{"formula": "CaO2 (calcium peroxide)", "sg": "Immm", "xc": "r²SCAN", "E_f [eV per atom]": -2.15, "measured": "CaO2 (C11, I4/mmm): formation enthalpy = -652.7 kJ/mol (298.15 K)"}
{"formula": "MgSi10C10", "sg": "R3m", "xc": "HSE06", "E_f [eV per atom]": -0.24}
{"formula": "Rb2HgZn2GeTe6", "sg": "C2/c", "xc": "r2SCAN+rVV10", "E_f [eV per atom]": -0.58}
{"formula": "Rb4Cu6O5", "sg": "P-62c", "xc": "r2SCAN+U", "E_f [eV per atom]": -1.00}
{"formula": "KNbO2F", "sg": "P4/mmm", "xc": "r²SCAN", "E_f [eV per atom]": -2.76}
{"formula": "fluorite cerium(IV) oxide", "sg": "Fm-3m", "case": "non-spin-polarized", "xc": "HSE06+D3", "E_f [eV per atom]": -3.59, "measured": "CeO2 (fluorite, Fm-3m): formation enthalpy = -1089 kJ/mol (298 K)"}
{"formula": "Ag3PS4 (silver tetrathiophosphate)", "sg": "Cm", "xc": "r2SCAN+rVV10", "E_f [eV per atom]": -0.24}
{"formula": "Mg4Ta2WAu5", "sg": "P4/mmm", "xc": "GGA-PBEsol", "E_f [eV per atom]": -0.41}